| Formula | Space group | Method | r2SCAN band gap with spin-orbit coupling [eV] |
|---|---|---|---|
| Na2ZnB6O11 | C2/c | r2SCAN with spin–orbit coupling | 5.40 |
| Rb4LuSbCl12 | P4/mmm | r2SCAN with spin–orbit coupling | 1.49 |
| Fr₃RbSe₂ | P-4m2 | r2SCAN with spin–orbit coupling | 1.64 |
| RbSTl | P3m1 | r2SCAN with spin–orbit coupling | 1.80 |
| C₁₅H₁₀BrFO | P-1 | r2SCAN with spin–orbit coupling | 2.26 |
| Fr₂Te₅ | C2/m | r2SCAN with spin–orbit coupling | 0.70 |
| Cl₂CsK | R-3m | r2SCAN with spin–orbit coupling | 5.60 |
| LiSnCl3 | R3c | r2SCAN with spin–orbit coupling | 3.97 |
| AuCCs₅O₅ | Pmm2 | r2SCAN with spin–orbit coupling | 1.30 |
| CaO₈PtV₂ | P-3m1 | r2SCAN with spin–orbit coupling | 2.12 |
| C₂Cl₄S₂ | P2₁/c | r2SCAN with spin–orbit coupling | 3.15 |
| O₆WY₂ | P2₁2₁2₁ | r2SCAN with spin–orbit coupling | 3.69 |